crystal & system & method & remark & core-level Si 2p3/2 binding-energy shift (relative to Si bonded to N and 3 C in gaseous SiMe3(NHSiMe3)) [eV] & initial-state part of the Si 2p3/2 shift (relative to Si bonded to N and 3 C in gaseous SiMe3(NHSiMe3)) [eV] & final-state (screening) part of the Si 2p3/2 shift (relative to Si bonded to N and 3 C in gaseous SiMe3(NHSiMe3)) [eV] \\
\hline
clean α-Al$_{2}$O$_{3}$(0001) surface & Si atom (bonded to N and 3 C; one of 2 alike) of intact adsorbed SiMe3(NHSiMe3), adsorbed at an areal density of 0.73/nm² & r²SCAN ΔSCF on r²SCAN+rVV10 geometries & not checked against measurements & 0.38 & 1.20 & -0.82 \\